Calculated properties

trigonal ordered Ga₀.₇₅Al₀.₂₅As (P3m1), +1.5% (0001) biaxial strain by PBEsol (remark: doubtful) → energy relative to the unstrained cell 5.061 meV/atom
orthorhombic EuZnSiSe₄ (Ama2), +1% biaxial (010) strain at constant perpendicular cell length by PET-OMat-S (machine-learned potential) → energy relative to the unstrained cell 1.100 meV/atom, mean in-plane stress, positive in tension 0.628 GPa
SnCdSe2, sheet, +1.5% uniaxial strain along a shortest lattice vector by MACE-MPA-0+D3(BJ) (machine-learned potential) → energy relative to the unstrained cell 0.821 meV/atom, uniaxial stress, positive in tension 0.307 N/m
trigonal ordered In₀.₅Ga₀.₅P₀.₅Sb₀.₅ (P3m1), -2.4% (0001) biaxial strain by PBE+D3(BJ) → energy relative to the unstrained cell 14.15 meV/atom, mean in-plane stress, positive in tension -3.441 GPa
orthorhombic ordered In₀.₇₅Ga₀.₂₅P₀.₂₅Sb₀.₇₅ (Pmm2), +1.5% (001) biaxial strain by MACE-MPA-0 (machine-learned potential) → energy relative to the unstrained cell 2.417 meV/atom, mean in-plane stress, positive in tension 0.801 GPa
stishovite (SiO2) (P42/mnm), +1.2% shear strain between [001] and [100] by non-SCC DFTB (tight binding) → energy relative to the unstrained cell 0.947 meV/atom, shear stress 3.379 GPa
monoclinic ordered CoNiGe₀.₅Si₁.₅ (Pm), -1% (001) biaxial strain by PET-OMat-S (machine-learned potential) → energy relative to the unstrained cell 2.194 meV/atom, mean in-plane stress, positive in tension -2.886 GPa
W4Se7Te (P3m1), +1% biaxial strain in the (0001) plane by PET-OMAD-S+D3(BJ) (machine-learned potential) → energy relative to the unstrained cell 2.779 meV/atom, mean in-plane stress, positive in tension 2.303 GPa
trigonal gold bismuth scandium oxide (Au₂BiScO₄) (P3̄m1), -0.75% (0001) biaxial strain by SevenNet-l3i5 (machine-learned potential) → energy relative to the unstrained cell 0.633 meV/atom, mean in-plane stress, positive in tension -0.839 GPa
half-Heusler TiPtGe (F4̄3m), under uniaxial strain of +2.4% in the [001] direction, other dimensions fixed by PBEsol → energy relative to the unstrained cell 5.916 meV/atom, uniaxial stress, positive in tension 5.021 GPa
monoclinic RhSi (rhodium silicide) (P2₁/c), -1% (100) biaxial strain by PET-OMAD-S (machine-learned potential) → energy relative to the unstrained cell 3.223 meV/atom, mean in-plane stress, positive in tension -3.984 GPa
rhombohedral ordered AlAs₀.₇₅Sb₀.₂₅ (R3m), -2% (0001) biaxial strain by PBE+D3(BJ) → energy relative to the unstrained cell 9.263 meV/atom, mean in-plane stress, positive in tension -3.130 GPa
ZnIn₂S₄ (ZIS), isolated sheet, isotropic in-plane strain of +2.4% by r2SCAN → energy relative to the unstrained cell 11.22 meV/atom, mean in-plane stress, positive in tension 4.160 N/m
hexagonal ordered In₀.₅Ga₀.₅Se₀.₅Te₀.₅ (P6̄m2), uniaxial strain ε = +1.2% along [112̄0] by PBE+D3 → energy relative to the unstrained cell 1.330 meV/atom, uniaxial stress, positive in tension 0.604 GPa
trigonal ordered AlTe₀.₂₅Se₀.₅S₀.₂₅ (P3m1), +0.75% (0001) biaxial strain by PBE+D3(BJ) → energy relative to the unstrained cell 0.888 meV/atom, mean in-plane stress, positive in tension 0.790 GPa
rhombohedral ordered In₀.₅Ga₀.₅As₀.₇₅Sb₀.₂₅ (R3m), uniaxial strain ε = -1.5% along [0001] by PBEsol → energy relative to the unstrained cell 2.082 meV/atom, uniaxial stress, positive in tension -1.482 GPa
hexagonal ordered Ge₁.₅Si₁.₅N₄ (P6̄), uniaxial strain ε = -0.5% along [0001] by PET-OMat-S (machine-learned potential) → energy relative to the unstrained cell 0.375 meV/atom, uniaxial stress, positive in tension -2.076 GPa
27R-silicon carbide, under uniaxial strain of +1.6% in the [112̄0] direction, other dimensions fixed by Vashishta (force field) → energy relative to the unstrained cell 3.228 meV/atom, uniaxial stress, positive in tension 6.075 GPa
trigonal aluminum indium nitride (Al₅InN₆) (P31m), -1.5% (0001) biaxial strain by PBEsol+D3(BJ) → energy relative to the unstrained cell 6.861 meV/atom, mean in-plane stress, positive in tension -6.673 GPa
monoclinic Ga₂AlAs₂Sb (Cm), uniaxial strain ε = -1.5% along [001] by PET-OMAD-S+D3(BJ) (machine-learned potential) → energy relative to the unstrained cell 0.994 meV/atom, uniaxial stress, positive in tension -0.883 GPa
orthorhombic ordered Ga₀.₇₅Al₀.₂₅N (Pmc2₁), uniaxial strain ε = +3% along [100] by PBE → energy relative to the unstrained cell 8.727 meV/atom, uniaxial stress, positive in tension 8.106 GPa
Ge3Sn (P-4m2), +2.4% uniaxial strain along [110] by GFN1-xTB (tight binding) → energy relative to the unstrained cell 2.928 meV/atom, uniaxial stress, positive in tension 1.520 GPa
tetragonal SnSi₅Ge₆ (P4̄m2), [110], [001] shear strain component = +1.12% by PET-OMAD-S (machine-learned potential) → energy relative to the unstrained cell 0.374 meV/atom, shear stress 0.499 GPa
InScSTe₂, isolated sheet, isotropic in-plane strain of -1% by PET-OMat-S (machine-learned potential) → energy relative to the unstrained cell 1.468 meV/atom, mean in-plane stress, positive in tension -0.824 N/m
zinc blende indium(III) antimonide, +3% (001) biaxial strain by PET-OMat-S (machine-learned potential) → energy relative to the unstrained cell 8.226 meV/atom, mean in-plane stress, positive in tension 1.323 GPa
MoTe₂ (molybdenum ditelluride), isolated sheet, isotropic in-plane strain of +6% by PW91 → energy relative to the unstrained cell 74.43 meV/atom, mean in-plane stress, positive in tension 4.929 N/m
rhombohedral Li₈PbO₆ (octalithium plumbate) (R3̄), [11̄00], [0001] shear strain component = +4.5% by PET-MAD-S 1.6 (machine-learned potential) → energy relative to the unstrained cell 3.412 meV/atom, shear stress 2.714 GPa
rhombohedral LiCa₃MgB₃N₆ (R3̄m), +1.2% (0001) biaxial strain by PBEsol → energy relative to the unstrained cell 2.208 meV/atom, mean in-plane stress, positive in tension 2.452 GPa
Li2SnN2 (P-3m1), +1.12% shear strain between [0001] and [1-100] by r2SCAN+rVV10 → energy relative to the unstrained cell 0.381 meV/atom, shear stress 1.101 GPa
Si2GeSn (Pmm2), -0.8% biaxial strain in the (001) plane by SevenNet-l3i5 (machine-learned potential) → energy relative to the unstrained cell 1.089 meV/atom, mean in-plane stress, positive in tension -0.891 GPa
tetragonal calcium zinc nitride (Ca₂ZnN₂) (I4/mmm), uniaxial strain ε = -2.4% along [110] by PBE → energy relative to the unstrained cell 3.936 meV/atom, uniaxial stress, positive in tension -3.369 GPa
beta-sodium disulfide, uniaxial strain ε = +1% along [0001] by PBE → energy relative to the unstrained cell 0.226 meV/atom, uniaxial stress, positive in tension 0.443 GPa